With DFT-r2SCAN, we obtain for KBaB$_{5}$O$_{9}$ (space group P2$_{1}$/c) a calculated bandgap of 5.53 eV.

With r2SCAN+U+rVV10, we obtain for Cs$_{2}$NiBr$_{5}$ (space group I4mm) an abs(C$_{Q}$) for Ni of 12.4 MHz and a highest zero-field quadrupole resonance frequency of the Ni nuclei of 6.18 MHz.

With DFT-r2SCAN, we obtain for Hf$_{3}$Zr$_{3}$IrSb$_{2}$ (space group P$\bar{6}$2m) a DOS at E$_{F}$ of 0.60 per eV per atom.

Calculations on ScPdSn (space group P$\bar{6}$2c) with DFT-r2SCAN yield a modulus of rigidity of 55.3 GPa, an elastic modulus (E) of 143 GPa, a Poisson's coefficient ν of 0.29, a calculated density of 7.70 g cm⁻³, a modulus of hydrostatic compression of 112 GPa and an A^U of 0.28.